Simulation summary

formula; space group; method; lowest q = 0 optical phonon frequency ν_opt (minus sign if imaginary) [1/cm]
K2PdS2; Cmc21, No. 36; PBEsol; 24.27